Simulation summary

crystal; symmetry; functional; E_form [eV/atom]
Ca₄Cd₃Pb; I4/mmm; r2SCAN+rVV10; -0.48